Computed values

HfCu₂BaSe₄(001) slab (I222), film 12.7 angstroms in thickness
functional: TM
valence band maximum below the vacuum level: 5.12 eV

CsHSe, (100) film, about 10 Å thick (on the ordered crystal's own axes), with Rb for the outermost Cs
functional: HISS+SOC
valence band maximum below the vacuum level: 5.13 eV